Calculated properties

crystal	theory	shortest distance across [Å]	interface dipole [eV]
Pm-3m HoMg(110) on R3m GeTe(11-20), fit 2	r2SCAN+rVV10	2.58	-0.621